Compound  Space group  Case  Theory  Summed spin population Σρ(Hf) [electrons]  Summed spin population Σρ(Nb) [electrons]  Summed spin population Σρ(O) [electrons]  Summed spin population Σρ(Sr) [electrons]
monoclinic HfO<sub>2</sub>  No. 14  Sr<sub>Hf</sub>–Nb<sub>Hf</sub> center, q = -2, S = 1/2, approximately C1 symmetry  HSE06  0.04  0.76  0.20  0.00